Computed values

compound	space group	method	Poisson's ratio (Voigt–Reuss–Hill average)	v_L (polycrystal) [km/s]	polycrystalline shear wave velocity [km/s]	θ_D from elastic constants [K]	measured
Ni-Fe compound Ni3Fe	#194	r2SCAN meta-GGA	0.294	6.276	3.392	509.3	Ni3Fe (phase not stated): Debye temperature 400 K (calorimetric, approximate value, specific heat)